First-principles data

DFT (r2SCAN) gives C1 Ge1 Ta2 (P63/mmc, hexagonal) an Im ε_inter at ħω = 0.5 eV of 30, an Im ε_inter at ħω = 0.75 eV of 35, an Im ε_inter at ħω = 1 eV of 40, an Im ε_inter at ħω = 1.25 eV of 31, an Im ε_inter at ħω = 1.5 eV of 28 and an Im ε_inter at ħω = 2 eV of 21.
r2SCAN+rVV10 gives Ba2RhGa intermetallic (R3m, rhombohedral) an Im ε_inter at ħω = 3 eV of 8.8 and an Im ε_inter at ħω = 5 eV of 1.8.
DFT (r2SCAN) gives LuSc2Pd4Si4 (Immm) an Im ε_inter at ħω = 3 eV of 15 and an Im ε_inter at ħω = 5 eV of 8.2.
DFT (r2SCAN) gives Y3MgZn2 intermetallic (P4/mmm, tetragonal) an Im ε_inter at ħω = 3 eV of 11 and an Im ε_inter at ħω = 5 eV of 4.9.
r2SCAN+rVV10 predicts that the yttrium scandium telluride Y4ScTe5 (I4/mmm, tetragonal) has an Im ε_inter at ħω = 0.5 eV of 24, an Im ε_inter at ħω = 0.75 eV of 33, an Im ε_inter at ħω = 1 eV of 28, an Im ε_inter at ħω = 1.25 eV of 12, an Im ε_inter at ħω = 1.5 eV of 6.3 and an Im ε_inter at ħω = 2 eV of 3.3.
DFT (r2SCAN) predicts that the calcium yttrium hafnium arsenide CaY2HfAs4 (P2/m, monoclinic) has an Im ε_inter at ħω = 0.5 eV of 5.8, an Im ε_inter at ħω = 0.75 eV of 1.4, an Im ε_inter at ħω = 1 eV of 6.4, an Im ε_inter at ħω = 1.25 eV of 13, an Im ε_inter at ħω = 1.5 eV of 13 and an Im ε_inter at ħω = 2 eV of 12.
DFT (r2SCAN) gives Sc3Mg3Pt2Au intermetallic (P-62m, hexagonal) an Im ε_inter at ħω = 0.5 eV of 92, an Im ε_inter at ħω = 0.75 eV of 58, an Im ε_inter at ħω = 1 eV of 35, an Im ε_inter at ħω = 1.25 eV of 25, an Im ε_inter at ħω = 1.5 eV of 21 and an Im ε_inter at ħω = 2 eV of 20.
DFT (r2SCAN) predicts that CaYZnIn intermetallic (F-43m, cubic) has an Im ε_inter at ħω = 3 eV of 12 and an Im ε_inter at ħω = 5 eV of 6.5.
r2SCAN+rVV10 gives Ag2 Hg1 S2 Se2 Sn1 (Fmm2, orthorhombic) an Im ε_inter at ħω = 3 eV of 3.8 and an Im ε_inter at ħω = 5 eV of 7.0.
r2SCAN+rVV10 predicts that Y3In3HfTe8 (R-3m) has an Im ε_inter at ħω = 0.5 eV of 0.32, an Im ε_inter at ħω = 0.75 eV of 0.16, an Im ε_inter at ħω = 1 eV of 0.29, an Im ε_inter at ħω = 1.25 eV of 1.7, an Im ε_inter at ħω = 1.5 eV of 4.4 and an Im ε_inter at ħω = 2 eV of 6.5.
DFT (r2SCAN) gives the strontium yttrium indium oxide SrYIn4O8 (R3m, rhombohedral) an Im ε_inter at ħω = 0.5 eV of 0.00, an Im ε_inter at ħω = 0.75 eV of 0.00, an Im ε_inter at ħω = 1 eV of 0.00, an Im ε_inter at ħω = 1.25 eV of 0.16, an Im ε_inter at ħω = 1.5 eV of 2.6 and an Im ε_inter at ħω = 2 eV of 1.4.
DFT (r2SCAN) predicts that Sr2Al3Sn intermetallic (R-3m, rhombohedral) has an Im ε_inter at ħω = 3 eV of 13 and an Im ε_inter at ħω = 5 eV of 5.5.
DFT (r2SCAN) gives DyZn5 intermetallic (P6/mmm, hexagonal) an Im ε_inter at ħω = 3 eV of 24 and an Im ε_inter at ħω = 5 eV of 8.0.
DFT (r2SCAN) predicts that Sr2CaPd4Zn3 intermetallic (P-4m2, tetragonal) has an Im ε_inter at ħω = 3 eV of 7.7 and an Im ε_inter at ħω = 5 eV of 3.9.
DFT (r2SCAN) gives BaSr2Au9 intermetallic (R-3m, rhombohedral) an Im ε_inter at ħω = 3 eV of 6.3 and an Im ε_inter at ħω = 5 eV of 5.0.
DFT (r2SCAN) gives Mg7In2Ga intermetallic (P3m1, trigonal) an Im ε_inter at ħω = 3 eV of 12 and an Im ε_inter at ħω = 5 eV of 1.8.